Computed values

Q: What does RPBE on r²SCAN+rVV10 geometries give for single Cd atom on defective monolayer h-BN (free-standing, single N vacancy) (remark: the same calculation in r2SCAN+rVV10 missed its lab check)?
A: The depth of the deepest binding site below the free-atom energy (positive if bound) is -0.04 eV, the E_TS (through-sheet penetration, free atom = 0) is 5.31 eV, the energy at the most stable site relative to an adatom on the pristine sheet is -0.08 eV and the energy change from an adatom on the pristine sheet to the transition state for crossing the sheet is 5.19 eV.